{"formula": "Ga2GeS6Sn", "sg": "#43", "xc": "MS2", "calculated band gap [eV]": 1.63}
{"formula": "lanthanum calcium oxoborate", "sg": "#8", "xc": "BLYP", "formation energy [eV/atom]": -3.15}
{"formula": "caesium hydroxide", "sg": "#36", "xc": "r2SCAN", "formation energy [eV/atom]": -1.41, "observed": "CsOH (II): formation enthalpy -407 kJ/mol"}
{"formula": "marcasite FeTe2", "sg": "Pnnm", "xc": "PBE+U", "remark": "in its own antiferromagnetic order", "net magnetic moment [μB/atom]": 0.00}